r2SCAN+rVV10 run on C16H14BrNO4 (P21) finished: number of 2p electrons per carbon atom in filled states = 2.7, mean energy of the filled carbon 2p states measured from the valence band edge = -5.08 eV, number of 1s electrons per hydrogen atom in filled states = 0.7, mean energy of the filled hydrogen 1s states measured from the valence band edge = -5.62 eV, number of 2p electrons per oxygen atom in filled states = 4.5, mean energy of the filled oxygen 2p states measured from the valence band edge = -3.75 eV
r²SCAN run on Ni2CoP (#62) finished: number of 3d electrons per cobalt atom in filled states = 7.8, Co 3d-band center vs. EF (occupied states) = -2.41 eV, number of 3d electrons per nickel atom in filled states = 8.9, Ni 3d-band center vs. EF (occupied states) = -2.42 eV, number of 3p electrons per phosphorus atom in filled states = 3.9, P 3p-band center vs. EF (occupied states) = -6.19 eV